formula & symmetry & system & method & remark & result \\
\hline
monoclinic HfO2 & P21/c & Ti on Hf's site next to interstitial H, net spin 0 μB at charge -1 and 1 μB at charge -2, in a metastable form at charge -2 & HSE06 & one charge is never the lowest (negative U); the pair isn't bound at some charges; such energies were too low in their lab check & vertical emission energy if radiative (electron capture at charge -1) 0.13 eV; vertical photoionization energy (electron release from charge -2) 2.53 eV \\
monoclinic zirconium dioxide & P2$_{1}$/c & Zr-site Mg, spin-polarized, total moment 2 μB at charge state +2 and 1 μB at charge state +1 & HSE06 & the same atoms are lower as another defect; such energies were too low in their lab check & vertical emission energy if radiative (electron capture at charge +2) 3.76 eV \\